We ran DFT-PBEsol on a P atom occupying an O lattice site in Ba$_3$SnO (space group Imma, No. 74) (with 12.5% phosphorus) and found that its unit-cell parameter a is 7.696 Å, its unit-cell parameter b is 10.93 Å, its c lattice constant is 7.745 Å, its mean dopant-site bond length (CN = 6) is 2.947 Å and its change in cell volume per atom is 4.059 %.
We ran DFT-HSE06 on an atomically thin sheet of Cu$_2$CrS$_4$ (space group I-42m, No. 121) (1 layer thick) and found that its IP is 6.0 eV.
We ran DFT (LDA) on Ag$_2$HgSnS$_2$Se$_2$ (space group Fmm2, No. 42) and found that its ΔH$_f$ is -0.2 eV atom⁻¹.
We ran PET-OMat-S (machine-learned potential) on a Hf atom occupying a Zr lattice site in ZrAuIn (space group P6$_3$mc, No. 186) (1-in-12 replacement) and found that its energy of substitution is 0.3 eV.